When La3CoWO6S3 (space group P63/m) is calculated with r²SCAN, the La 5d PDOS per atom integrated over occupied states is 1.2, the lanthanum 5d band centre (filled states only, valence band top at zero) is -3.80 eV, the La 4f PDOS per atom integrated over occupied states is 0.2, the lanthanum 4f band centre (filled states only, valence band top at zero) is -2.78 eV, the Co 3d PDOS per atom integrated over occupied states is 7.6 and the cobalt 3d band centre (filled states only, valence band top at zero) is -1.54 eV.
We ran r2SCAN+rVV10 on Bi2PdF8 (space group C2/m) and found that its Bi 6s PDOS per atom integrated over occupied states is 1.9, its bismuth 6s band centre (filled states only, valence band top at zero) is -7.51 eV, its Bi 6p PDOS per atom integrated over occupied states is 1.0, its bismuth 6p band centre (filled states only, valence band top at zero) is -4.57 eV, its Pd 4d PDOS per atom integrated over occupied states is 8.3 and its palladium 4d band centre (filled states only, valence band top at zero) is -1.38 eV.